Computed values

Crystal, Symmetry, System, Method, Result
V2WCN2, Amm2, +1.5% biaxial strain in the (001) plane, GGA-PBEsol, longest V bond length in the first coordination shell 2.128 angstrom; strain perpendicular to the (001) plane -0.756 %
HfTiV2O8, "Cmm2, no. 35", -1% (010) biaxial strain, r2SCAN meta-GGA, longest V bond length in the first coordination shell 2.004 angstrom; strain perpendicular to the (010) plane 0.505 %
ScZrTaV, "Pmm2, no. 25", +2.25% (001) biaxial strain, GGA-PBEsol, longest V bond length in the first coordination shell 3.435 angstrom; strain perpendicular to the (001) plane -2.234 %
VSnSe4, "P2/m, no. 10", "ε_[010] = -4.5%, uniaxial", rVV10, longest V bond length in the first coordination shell 2.537 angstrom; strain averaged over the two transverse directions 1.505 %